DFT results

According to r2SCAN meta-GGA, Tl3LuIn2Se6 (space group C2/m) has a density of 7.46 g/cm³, an E_hull (compound itself excluded from the hull) of 40 meV atom⁻¹ and an atomization energy per atom of 3.47 eV per atom.
At the r2SCAN meta-GGA level, the (1-10) face of IrTi8Al15O40 (space group #1) shows a surface energy of 1.15 J m⁻².
At the r2SCAN+rVV10 level, SnScBiO6 (space group #13) shows a calculated smallest direct gap of 1.51 eV.
At the r2SCAN+rVV10 level, a dilute O solute in Hf3ScC3 (space group #10) shows a heat of solution of oxygen on the carbon sublattice of -7.87 eV, an enthalpy of solution of O substituting for C at the solubility limit of -0.85 eV and a volume change per O atom substituting for C of -4.7 Å3.
At the derived from HSE06, and from the study of self-trapping (r2SCAN, with the carrier's self-interaction removed), with any spin-orbit correction level, SnHf2O6 (space group #60) shows a calculated self-trapped electron level above the VBM (any SOC correction included in the gap) of 3.53 eV.
According to r2SCAN meta-GGA, CuMgTh (space group #189) has a net magnetic moment μ of 0.00 μB/atom.
At the r2SCAN meta-GGA level, the (010) surface of Pd2GaSi (space group P21) shows a surface energy of 0.97 J m⁻².
At the r2SCAN meta-GGA level, LuTlCl6 (space group #148) shows a net magnetic moment μ of 0.00 μB/atom.
According to r2SCAN meta-GGA, the (010) face of Sn2IrCa (space group #63) (slab: large) has a C adsorption energy (r2SCAN) of 3.95 eV, a *CH3 adsorption energy ΔE from r2SCAN of 0.86 eV and a difference in adsorption energy (C minus CH3) at the r2SCAN level of 3.09 eV.
At the r2SCAN+U level, the (10-11) face of Ta2Ni2Mg2O9 (space group #165) shows a surface energy of 1.32 J m⁻².
At the r2SCAN meta-GGA level, alpha-GaLiO2 (space group #166) shows a net magnetic moment μ of 0.00 μB/atom.
At the r2SCAN meta-GGA level, the (10-11) face of Fe3Mn3BP2 (space group #189) shows a surface energy of 2.03 J m⁻².
At the r2SCAN meta-GGA level, the (10-1) surface of Ti2GaGeC (space group P21/m) shows a work function Φ of 4.03 eV.
According to r2SCAN+rVV10, Sn6InCd6Ag14GdTe14Se14 (space group #1) has an E_f of -0.34 eV per atom.
At the r2SCAN meta-GGA level, the point defect H_{i} in GaLu2Si2 (space group #127) shows a binding energy E_b of one inserted H atom of -0.46 eV, a ΔV on adding one H atom of 2.6 Å3 and a change in total cell magnetisation on addition of one hydrogen atom of 0.00 Bohr magnetons.
According to r2SCAN+rVV10, AlHg2Br5 (space group #4) has a net magnetic moment μ of 0.00 μB/atom.